Within PBEsol, the (11-20) surface of hexagonal close-packed Ti (4.4 Å film) (remark: doubtful: it includes the strain energy of another functional's geometry) is found to have a surface energy of 2.27 J/m2. When Ti (P63/mmc) is measured, the mean surface energy is 1.7 J/m².

Co3Tc (space group Pm-3m, no. 221) was studied in PBE, where its elastic Debye temperature equals 540.9 K.

MgZnO2 (space group P3m1, no. 156) was studied in HSE06, where its calculated band gap equals 3.34 eV. When Mg0.5Zn0.5O (alloy) is measured, the band gap is 4.5 eV (film).

Cd5ZnS3Se3 (space group P3m1) was studied in r2SCAN, where its lattice constant a equals 4.185 Å and its lattice constant c equals 20.69 Å.

A (100)-oriented film of CoP (about 8 Å thick, with B for the outermost P) was studied in LDA, where its work function equals 5.42 eV.

Within revPBE, a neutral vacancy on the Mo sublattice (V_Mo) (site 3 of 3) in TaMo7N8 (space group P3m1, no. 156) (32-atom cell, from the pure elements) (remark: doubtful: it includes the strain energy of another functional's geometry) is found to have a defect formation energy of 0.65 eV.

Within optB88-vdW, MnPd2Li (space group Fm-3m, no. 225) is found to have a density of states within about 0.4 eV of the Fermi level of 0.325 states/eV per atom, a spin polarisation near the Fermi level of -16.04 % and a largest spin moment on one atom of 3.784 μB.

In substituting for Ga (6-fold site) in inverse spinel MgGa2O4 (space group Imma) (1 in 8) was studied in PBE (remark: doubtful: it includes the strain energy of another functional's geometry), where its substitution energy equals 1.26 eV.

Within optB88-vdW, the (001) surface of PtPb4 (space group Ccce, no. 68) (13.4 Å film) is found to have a density of states within about 0.2 eV of the Fermi level of 0.556 states/eV per atom.

A neutral vacancy on the Ge sublattice (V_Ge) in α-cristobalite GeO2 (24-atom cell) was studied in PBEsol (remark: doubtful), where its largest spin moment on one atom equals 0.809 μB.

Within PBEsol, InGa2Al3As3P3 (space group P1, no. 1) is found to have a mean distance from P to its 4 nearest neighbours of 2.412 Å.

InAl2P2As (space group Imm2, no. 44) was studied in r2SCAN (remark: doubtful), where its mean electron mass equals 0.34 m_e.